DFT results

When gaseous WCl5(C2H4)⁻ (triplet, anion of: pentachloro(ethylene)tungsten) is calculated with ωB97X-D3(BJ), the highest Hirshfeld atomic spin density on any Cl atom is 0.13 and the Hirshfeld spin population on the ethylene ligand is 0.11. When gaseous NiCl2(OH2)⁺ (doublet, cation of: aquadichloronickel) is calculated with ωB97X-D3(BJ), the highest Hirshfeld atomic spin density on any Cl atom is -0.30 and the Hirshfeld spin population on the aqua ligand is 0.05.